DFT results

At the B3LYP-D4/C-PCM level, the intermediate in the aqueous cleavage of the Ti-N bond of Ti(OOH)(OH)2-NHTi(OH)3 (a cluster model of titanium nitride in peroxide) by F⁻ (3 further explicit waters, etchant at 1 mol/L, a path on which the metal first binds the new group; at this point: with the bond whole and a new group other than water on the metal) shows a ∠(new bond, bond to LG) of 96 °.